DFT results

## H/Al3Ti(110) (adatom, Al-terminated surface, preadsorbed CH3CH(CH3)O at 3.6 nm⁻²), 1.4 nm² cell
r2SCAN+rVV10//rev-vdW-DF2 results
remark: the same calculation in rev-vdW-DF2 missed its lab check on clean surfaces
formation energy w.r.t. H2 gas: -0.38 eV
adsorption energy penalty vs. the clean surface (positive = weaker binding): -0.20 eV

## interstitial F in amorphous In-Ga-Zn oxide (In:Ga:Zn = 1:1:2), at a site where it rests at charge -1 as a fluoride ion, with F bonded to In at 2.14 Å, In at 2.22 Å, In at 2.36 Å, Zn at 2.42 Å, Fermi level at the conduction band minimum, against ½F2
DD-PBE0 results
remark: a learned potential made the glass; not checked against measurements; one site in one model
E_f (q = -1): -3.13 eV

## H interstitial near the amorphous ZrO2/amorphous Al2O3 interface, 0.3 Å into the amorphous Al2O3 from interface 2, bonded to 1 O at charge +1, bonded to 2 Zr at charge -1, Fermi level at the VBM of amorphous ZrO2, against H2 molecules
HSE06 results
remark: one site in one model; not checked against measurements
E_f (q = +1): -2.97 eV
E_f (q = -1): 4.16 eV

## near-interfacial V_O in an amorphous La2O3/SiO2 bilayer, both layers amorphous, 4.0 Å into the amorphous La2O3 from interface 2, at a site bonded to 4 La, Fermi level at the VBM of amorphous La2O3, against O2 molecules
HISS results
remark: one site in one model; the defect moves or rebonds away from this site; not converged with the cell's size; a lower structure may be missing; not checked against measurements
E_f (q = +2): -2.87 eV

## Ir(CH2CHCHCH)Cp adsorbed on Ir(100)
optB88-vdW//rev-vdW-DF2 results
remark: the same calculation in rev-vdW-DF2 missed its lab check
ΔEf (vs. Ir(s), CH4(g), H2(g)): 6.86 eV

## CHCHCHCHCHCH adsorbate on Rh(100)
optB88-vdW//rev-vdW-DF2 results
remark: the same calculation in rev-vdW-DF2 missed its lab check
formation energy relative to CH4(g) and H2(g): 4.34 eV

## H_i near the SiO2/Si0.75Ge0.25(110) interface, Si0.75Ge0.25 strained to Si, 0.3 Å into the Si0.75Ge0.25 from interface 1, bonded to 2 Si at charge +1, bonded to 1 Si at charge -1, Fermi level at the VBM of Si0.75Ge0.25, against H2 molecules
HISS results
remark: one site in one model; not checked against measurements
E_f (q = +1): 0.51 eV
E_f (q = -1): 2.06 eV

## interstitial oxygen near the interfaces of a HfO2/SiO2 bilayer dielectric on Si(001), 0.6 Å into the Si from interface 1, the upper (001) face of Si against SiO2, bonded to 2 Si at charge 0, bonded to 2 Si at charge -2, Fermi level at the VBM of Si, against O2 molecules
HISS results
remark: one site in one model; its rebonding leaves an atom further out short of a bond; not converged with the cell's size; its depth differs with its charge; not checked against measurements
E_f (q = -1): -0.70 eV

## SiH2I adsorbed on Si-terminated TaSi2(10-12) precovered with 9.2 Cl per nm², 1.53 nm² cell
optB88-vdW//rev-vdW-DF2 results
remark: the same calculation in rev-vdW-DF2 missed its lab check on clean surfaces; the surface itself rearranges; the layer rearranges into a higher form than its reference, and a lower one may exist; the layer has a lower arrangement that the search missed; may include a further rebuilding of the surface; the layer is metastable
formation energy relative to SiH4(g), HI(g) and H2(g): -0.54 eV
adsorption energy penalty vs. the clean surface (positive = weaker binding): 1.20 eV

## near-interface H interstitial at HfO2 on GaN(0001), 4.6 Å into the amorphous HfO2 from interface 2, the N face, (000-1), of GaN against HfO2, bonded to 1 O at charge +1, bonded to 3 Hf at charge -1, Fermi level at the VBM of GaN, against H2 molecules
r²SCAN results
remark: one site in one model; not checked against measurements
E_f (q = +1): -1.91 eV
E_f (q = -1): 2.45 eV

## Hf(cyclo[CCHCHCHCH])CpCl2 adsorbed on Hf/N-terminated HfN(100)
RPBE//rev-vdW-DF2 results
remark: the same calculation in rev-vdW-DF2 missed its lab check
formation energy referenced to solid Hf and gas-phase CH4, HCl and H2: 7.68 eV

## interstitial O near SiO2-covered polar faces of Al0.25Ga0.75N, 0.5 Å into the amorphous SiO2 from interface 2, the N face, (000-1), of Al0.25Ga0.75N against SiO2, bonded to 2 Si at charge 0, bonded to 1 Ga + 1 Si at charge -2, Fermi level at the VBM of Al0.25Ga0.75N, against O2 molecules
HISS results
remark: one site in one model; not converged with the cell's size; an unsure charge correction; its depth differs with its charge; not checked against measurements
E_f (q = -2): 5.28 eV

## incoming N atom adsorbed on Mo(110) with 1.7 C6H6 per nm² already on the surface, 1.75 nm² cell
optB88-vdW//rev-vdW-DF2 results
remark: the same calculation in rev-vdW-DF2 missed its lab check on clean surfaces
formation energy relative to NH3(g) and H2(g): -1.09 eV

## SiOC(CH3)(CHC(CH3)(O)) adsorbed on Sc/Si-terminated ScSi(010) (axes c < a < b)
optB88-vdW//rev-vdW-DF2 results
remark: the same calculation in rev-vdW-DF2 missed its lab check
ΔEf [CH4(g)/H2O(g)/SiH4(g)/H2(g) reference]: 2.16 eV

## interstitial H near the SiO2/Si(001) interface under 1.5% biaxial compressive strain, 1.4 Å into the amorphous SiO2 from interface 1, bonded to 1 Si at charge +1, bonded to 1 O at charge -1, Fermi level at the VBM of Si, against H2 molecules
HISS results
remark: one site in one model; not checked against measurements
E_f (q = +1): -0.86 eV

## hydrogen interstitial near the interface between orthorhombic HfO2(100) and amorphous SiO2, 6.1 Å into the orthorhombic HfO2 from interface 2, bonded to 1 O at charge +1, bonded to 2 Hf at charge -1, Fermi level at the VBM of orthorhombic HfO2, against H2 molecules
r²SCAN results
remark: one site in one model; its depth differs with its charge; not checked against measurements
E_f (q = +1): -1.96 eV

## H_i close to the Ge(001)–Al2O3 boundary, 6.8 Å into the Ge from interface 2, the lower (001) face of Ge against Al2O3, bonded to 2 Ge at charge +1, bonded to 1 Ge at charge -1, Fermi level at the VBM of Ge, against H2 molecules
HISS results
remark: one site in one model; not checked against measurements
E_f (q = +1): 1.09 eV
E_f (q = -1): 2.26 eV

## C interstitial near the amorphous HfO2/amorphous InGaZn4O7 interface, 1.1 Å into the amorphous InGaZn4O7 from interface 2, bonded to 3 O at charge +4, bonded to 1 In + 2 O at charge 0, Fermi level at the VBM of amorphous InGaZn4O7, against graphite
HSE06 results
remark: one site in one model; includes a wider rearrangement of the stack; the defect moves or rebonds away from this site; not converged with the cell's size; not checked against measurements
E_f (q = +1): 1.14 eV
E_f (q = 0): 3.16 eV

## near-interfacial Na_i defect in a SiO2/Si3N4 stack, 1.6 Å into the amorphous SiO2 from interface 2, bonded to 3 O at charge +1, Fermi level at the VBM of amorphous Si3N4, against bcc Na
HISS results
remark: one site in one model; a hybrid's energy for a metal is a doubtful reference; not checked against measurements
E_f (q = +1): -3.86 eV

## O interstitial near the amorphous Al2O3/amorphous InGaZnO4 interface, 5.0 Å into the amorphous Al2O3 from interface 2, bonded to 1 O at charge +2, bonded to 3 Al at charge -2, Fermi level at the VBM of amorphous InGaZnO4, against O2 molecules
HSE06 results
remark: one site in one model; its depth differs with its charge; not checked against measurements
E_f (q = +1): -0.12 eV
E_f (q = -2): 5.03 eV

## Rh(PF3) adsorbed on Al/Rh-terminated RhAl(110) precovered with 4.0 Al(CH3) per nm², 1.01 nm² cell
rev-vdW-DF2 results
remark: this method missed its lab check on clean surfaces
formation energy referenced to solid Rh and gas-phase HF, PH3 and H2: -3.43 eV
adsorption energy penalty vs. the clean surface (positive = weaker binding): -1.28 eV

## interstitial O near the interface of amorphous HfO2 on amorphous In2O3, 6.9 Å into the amorphous In2O3 from interface 1, bonded to 2 O at charge +2, bonded to 4 In at charge -2, Fermi level at the VBM of amorphous In2O3, against O2 molecules
HISS results
remark: one site in one model; its depth differs with its charge; not checked against measurements
E_f (q = +2): -3.02 eV
E_f (q = +1): -1.08 eV
E_f (q = -1): 3.77 eV
E_f (q = -2): 5.37 eV

## Cu(P(CH3)3)Cp adsorbed on Al-terminated θ-CuAl2(001) precovered with 6.6 CH3 per nm², 1.83 nm² cell
r2SCAN+rVV10//rev-vdW-DF2 results
remark: the same calculation in rev-vdW-DF2 missed its lab check on clean surfaces
formation energy (against Cu(P(CH3)3)Cp(g)): -0.47 eV

## an O vacancy holding one H in amorphous In-Nb oxide (In:Nb = 5:1), mean over sites, Fermi level at the conduction band minimum, against ½O2 and ½H2
r²SCAN results
remark: a learned potential made the glass; not checked against measurements; single trapped electrons weren't searched, and may be lower in hybrids; some of its traps are shallow in r2SCAN, and may ionise in a larger cell
E_f (q = -1): 4.69 eV